Calculated properties

The band of the Si-O stretch of OH bonded to Si (the 2nd highest in wavenumber of 3 such; one mode per cell) at the reacting site after the step (O)2Hf(NEtMe)2* + H2O → (O)2Hf(NEtMe)(OH)* + HNEtMe (earlier: Hf(NEtMe)4 binds at O-H and loses NEtMe as HNEtMe, then the grafted group loses NEtMe as HNEtMe to another O-H) on amorphous SiO2 with a surface OH density of 4.1 nm⁻² (1.5 nm² per periodic cell) was studied in rev-vdW-DF2 (remark: one small patch, and a learned potential made the glass; the product may have lower forms), where its avg. bond length (stretching bonds) equals 1.607 angstrom.